Ba2Si3O8 [P2_1/c] / r²SCAN0 / formation energy from the elements: -3.26 eV per atom [expt.: formation enthalpy -1000.2 kcal/mol (298 K)]
chalcopyrite MgSnAs2 [I-42d] / TASK / theoretical band gap: 1.70 eV
ZnBa2Sb2 [Ibam] / HSE / theoretical band gap: 0.81 eV
BeLu2C2 [I4/mmm] / r²SCAN / theoretical density: 8.93 g/cm3 / signed distance to the hull of all other phases (positive above): -8 meV atom⁻¹ / cohesive energy: 5.97 eV per atom / total DOS at the Fermi energy: 0.17 per eV per atom